[r2SCAN+rVV10] BiCu₄O₄ [C2/m]: magnetic moment per atom = 0.00 μB per atom
[r2SCAN+U] Mn₃Fe₈O₁₆ [P2]: magnetic moment per atom = 0.48 μB per atom
[r2SCAN+rVV10] GeSb₂Se₆ [C2/m]: magnetic moment per atom = 0.00 μB per atom
[DFT-r2SCAN] ZrAu₂Al₂ [I4/mmm]: magnetic moment per atom = 0.17 μB per atom
[r2SCAN+rVV10] Mo₅P₃ [I4/mcm]: magnetic moment per atom = 0.00 μB per atom
[DFT-r2SCAN] LaPt₂Ge [P6₃/mmc]: magnetic moment per atom = 0.00 μB per atom
[r2SCAN+rVV10] yttrium monocarbide [Pna2₁] (remark: the magnetic order is undecided): magnetic moment per atom = 0.02 μB per atom
[r2SCAN+rVV10] TiIr₂O₇ [P2₁/c]: magnetic moment per atom = 0.00 μB per atom
[DFT-r2SCAN] Rh₄GeTe₃ [Cmcm]: magnetic moment per atom = 0.00 μB per atom
[r2SCAN+rVV10] rock-salt NaCl: magnetic moment per atom = 0.00 μB per atom
[DFT-r2SCAN] Ba₂CrRuO₆ [Fm3̄m]: magnetic moment per atom = 0.00 μB per atom
[DFT-r2SCAN] W₂FeB₂ [Immm] (remark: the magnetic order is undecided): magnetic moment per atom = 0.00 μB per atom
[r2SCAN+U] Sc₃GaO₆ [Ia3̄]: magnetic moment per atom = 0.00 μB per atom
[DFT-r2SCAN] Ce2Fe6Be11 [R-3m]: magnetic moment per atom = 0.00 μB per atom
[r2SCAN+rVV10] ZrTaV₂Se₆ [P3] (remark: the magnetic order is undecided): magnetic moment per atom = 0.21 μB per atom
[DFT-r2SCAN] anti-NiAs-type rhodium monoboride: magnetic moment per atom = 0.00 μB per atom
[DFT-r2SCAN] sodium niobium oxide [I4₁]: magnetic moment per atom = 0.00 μB per atom
[DFT-PBEsol] Sc2VNiOs4B2 [P4/mbm]: magnetic moment per atom = 0.00 μB per atom
[r2SCAN+rVV10] MgHfPt₂Sb₂ [P4̄m2]: magnetic moment per atom = 0.00 μB per atom
[rev-vdW-DF2] SnTaO2N [P-1]: magnetic moment per atom = 0.00 μB per atom
[DFT-r2SCAN] SrCu4O3 [Pbcn]: magnetic moment per atom = 0.00 μB per atom
[DFT-r2SCAN] Cu₂₀Zn₃Be₇O₄₀ [P3m1]: magnetic moment per atom = 0.06 μB per atom
[DFT-r2SCAN] SrTiNb2N5 [P21/m]: magnetic moment per atom = 0.00 μB per atom
[SCAN] MgSiO3 [Pbcn]: magnetic moment per atom = 0.00 μB per atom